Simulation summary

* perovskite BaTiO3:Ca (2 Ca_Ba per 8 f.u.), one quasi-random realization, no residual stress: HSE06 on r²SCAN+rVV10 geometries (remark: not checked against measurements; the perovskite cell's tilts and polarity may come from its cation order) formation energy relative to 0.75 perovskite BaTiO3 + 0.25 perovskite CaTiO3 91.7 meV per formula unit